## HfCu4Cd (F-43m)
r2SCAN results
density: 10.70 g/cm³
mean distance to the nearest neighbour: 2.605 Å
lattice constant a: 6.968 Å
mean distance from the Hf site to its 16 nearest neighbours: 2.921 Å

## Pt5Zn3 (Cmmm)
LAK results
density of states within about 0.2 eV of the Fermi level: 0.492 states/eV per atom

## MgAuAg (I4mm)
MACE-MPA-0 (machine-learned potential) results
elastic constant C44: 42.56 GPa
Poisson's ratio (Hill average): 0.374

## α-NiMoO4, +2.4% (100) biaxial strain
PBEsol results
remark: doubtful
hole mass (harmonic mean over directions): 3.548 m_e